Calculated properties

Mg3CoSi2O8 in Pmc2_1 by LAK → largest spin moment on one atom 2.737 μB
ordered PtS0.25Se1.75 in Pm, In(Pt) (site 3 of 3), 1 in every 8 substituted by r²SCAN+rVV10 → density of states within about 0.4 eV of the Fermi level 0.215 states/eV per atom
In2GaSb3 in Imm2, (100) slab, 4.5 Å slab by DFT (PBEsol) → electron affinity 3.81 eV
CuCrO2 in C2/m by DFT (PBEsol) → lattice constant a 4.931 Å, lattice constant b 2.959 Å, lattice constant c 5.962 Å
PdNiSi2, (010)-oriented slab, thickness: approx. 11 Å, indexing: ordered cell, substitution: Ge for outermost Si by RPBE → density of states within about 0.2 eV of the Fermi level 0.480 states/eV per atom
ordered Sn0.1875Si0.3125Ge0.5 in P1, V(Sn)^{×} (site 2 of 3), 32-atom supercell by DFT (PBE) → net spin moment of the cell 0.096 μB, largest spin moment on one atom 0.009 μB
AuAsP2Se7 in C2 by GLLB-SC (remark: doubtful) → hole mass (harmonic mean over directions) 0.708 m_e
epsilon-FeSi-type NiSi, As(Si), 1 in every 16 substituted by r2SCAN meta-GGA (remark: doubtful: the average over energy may be far from the value at the Fermi level itself, and can even change the other way) → density of states within about 0.4 eV of the Fermi level 0.351 states/eV per atom
Ag2CuSb in Pmn2_1, (100) slab, 9.2 Å slab by PET-OMat-S (machine-learned potential) → surface energy 0.50 J/m2
β-Y2Si2O7 in C2/m, (110) surface, 5.4 Å film by HSE06@PBE → calculated band gap 5.36 eV
Co3Au in Pm-3m by EAM (force field) → bulk modulus 174 GPa
Cs2TiBrCl5 in I4mm by DFT-LDA (remark: doubtful) → electron effective mass 1.83 m_e